- clean W(110) surface, reaction Hf(NEtMe)4 → Hf(NEtMe)3* + NEtMe* (Hf(NEtMe)4 = tetrakis(ethylmethylamido)hafnium) at a full inhibitor layer of aniline (bound by aniline → C6H6N* + ½ H2; 2.7 per nm²), surface cell area 1.48 nm², p = 10 Pa: transition-state theory on rev-vdW-DF2//r2SCAN+rVV10 (remark: not checked against measurements; from a constrained structure, not a true saddle; the inhibitors move aside, over an unknown barrier; with estimated vibrations) log10 of the rate constant from the adsorbed state in s⁻¹ at 250 °C -23.7